First-principles data

| compound | symmetry | system | theory | remark | result |
|---|---|---|---|---|---|
| zinc-blende GaP | F-43m | Pt on Ga's site | r2SCAN with HSE06 band edges | spin-orbit coupling matters here, and is left out; less sure for a partly filled d or f shell; a charge may not be stable | charge-state transition level (-3/-2) referenced to the VBM 2.21 eV; charge-state transition level (-3/-2) under the CBM 0.05 eV |
| rhombohedral perovskite lanthanum aluminate | - | Mo at an interstitial site | G0W0 from r2SCAN + r2SCAN relaxation energies | a lower state may be missing; the guest may have taken a host atom's site; less sure for a partly filled d or f shell; r2SCAN misplaces the host's 4f levels; an unsure finite-size correction; the host's gap may be too narrow; not converged with the cell's size; not checked against measurements | charge-state transition level (+5/+6) referenced to the VBM 1.57 eV |